{"compound": "HCOOH(a) → COOH(a) + H(a) on the Rh(211) surface with a preadsorbed chlorine density of 5.6 atoms/nm²", "system": "1.07 nm² cell", "method": "rev-vdW-DF2", "remark": "the barrier may be too high, as the path starts above the reactants' lowest state", "C-H distance in the transition state (breaking bond) [Å]": 1.19, "magnitude of the transition state's imaginary frequency (rigid slab) [cm-1]": 77, "net Bader charge on the adsorbate in the transition state [e]": -0.08, "zero-point correction to the forward barrier [eV]": -0.08}